Computed values

formula, space group, case, functional, result
Nb6O12I7, "C2/m, #12", -, r²SCAN, D_calc 4.13 g/cm^3; energy above the convex hull of competing phases 13 meV/atom; cohesive energy per atom 5.36 eV per atom
DyPt2Ga, "P6_3/mmc, #194", -, PBE, V/N 19.0 A^3/atom
Cr3Ga, "Pm-3n, #223", -, r²SCAN, G-modulus 71 GPa; Young modulus 169 GPa
BaCaTc2O6, R32, -, HSE06, enthalpy of formation -2.22 eV per atom
Y2SbAs, R-3m, "ion: As, by: vacancy, directions: 1", a learned potential (on structures that it relaxed and DFT didn't), As vacancy migration barrier along the lowest-energy path (machine-learning potential) 3.14 eV
MnIrSi, "Pnma, #62", -, r²SCAN, V/N 14.2 A^3/atom
ordered Cs0.5Na0.5Sn, "P2_1/c, #14", -, HSE06, computed minimum direct energy gap 1.27 eV
Sr2La2MoO8, "P-1, #2", -, r²SCAN, D_calc 5.98 g/cm^3; cohesive energy per atom 6.16 eV per atom
SrCa3Si2, I-42d, -, r²SCAN, enthalpy of formation -0.51 eV per atom
CeAsSe, "P4/nmm, #129", -, r²SCAN, D_calc 6.75 g/cm^3; energy above the convex hull of competing phases 15 meV/atom; cohesive energy per atom 4.82 eV per atom; total DOS at the Fermi energy 0.75 per eV per atom
Eu(OH)Cl, "P6_3mc, #186", -, PBE, maximum local magnetic moment 6.69 μB; saturation magnetization 1.06 T; FM stabilisation energy against the most favourable competing order 1 meV per magnetic atom
niobium(IV) bromide, "C2/m, #12", -, r²SCAN+rVV10, net magnetization 0.00 μB per atom